{"compound": "AgPdCl₄", "space_group": "#2", "method": "r²SCAN+rVV10", "electron effective mass parallel to the layers [m0]": 4.2, "electron DOS effective mass [m0]": 8.6, "N_C (300 K) [cm⁻³]": 6.3e+20, "energy difference from the first conduction band to the next with the same spin [eV]": 0.00, "hole eff. mass [m0]": 5.0, "m_h* (∥ layers) [m0]": 3.6}